DFT results

DFT-r2SCAN run on CaSO4 in Pmn21 finished: heat of formation = -2.36 eV atom⁻¹ [expt.: CaSO4 (anhydrite, Cmcm): formation enthalpy -342.4 kcal/mol (298 K)]
r2SCAN+rVV10 run on K3BiPu2Te6 in C2/m finished: heat of formation = -1.21 eV atom⁻¹
DFT-r2SCAN run on TiVFeRu in P4mm finished: heat of formation = -0.35 eV atom⁻¹
DFT-r2SCAN run on NiAgZn2 in R-3m finished: heat of formation = -0.04 eV atom⁻¹
DFT-r2SCAN run on Ca2TiPt4Ge3 in P-4m2 finished: heat of formation = -0.90 eV atom⁻¹
DFT-r2SCAN run on HfZrIrCu in F-43m finished: heat of formation = -0.57 eV atom⁻¹
DFT-r2SCAN run on Cu2Au6In in C2/m finished: heat of formation = -0.06 eV atom⁻¹
r2SCAN+rVV10 run on Ba6AsS2Cl3 in C2/m finished: heat of formation = -2.26 eV atom⁻¹
r2SCAN+rVV10 run on Ba3GeO in I4/mcm finished: heat of formation = -1.55 eV atom⁻¹
r2SCAN+rVV10 run on MgTlP in R-3m finished: heat of formation = -0.42 eV atom⁻¹
DFT-r2SCAN run on Ni2PtSb in P4/mmm finished: heat of formation = -0.14 eV atom⁻¹
r2SCAN+U+rVV10 run on Rb4LiMn3Br12 in Im-3m finished: heat of formation = -1.55 eV atom⁻¹
DFT-r2SCAN run on Ag2MgF5 in Pbcn finished: heat of formation = -2.13 eV atom⁻¹
r2SCAN+rVV10 run on Tl5AtBr8 in I-4 finished: heat of formation = -0.72 eV atom⁻¹
r2SCAN+rVV10 run on Zn2InGaCl6 in C2/c finished: heat of formation = -1.18 eV atom⁻¹
DFT-r2SCAN run on LaEu2TaO6 in C2/m finished: heat of formation = -3.33 eV atom⁻¹
r2SCAN+rVV10 run on Ba3P2S8 in P-3m1 finished: heat of formation = -1.51 eV atom⁻¹
DFT-r2SCAN run on ZrNiRhPd in Pmmm finished: heat of formation = -0.66 eV atom⁻¹
DFT-r2SCAN run on Sr2Pd4SnSi3 in P-4m2 finished: heat of formation = -0.72 eV atom⁻¹
r2SCAN+rVV10 run on K3PbMg2Cl9 in P-3m1 finished: heat of formation = -2.06 eV atom⁻¹
DFT-r2SCAN run on ZrFeNi4 in F-43m finished: heat of formation = -0.26 eV atom⁻¹
DFT-r2SCAN run on cubic KAlO2 finished: heat of formation = -2.73 eV atom⁻¹ [expt.: KAlO2 (Pbca): formation enthalpy -1141 kJ/mol (298 K)]
r2SCAN+rVV10 run on Ba2NdInS5 in Cmc21 finished: heat of formation = -2.03 eV atom⁻¹
DFT-r2SCAN run on Cu9Ti2O6(B2O5)2(BO3)2 in P-1 finished: heat of formation = -1.83 eV atom⁻¹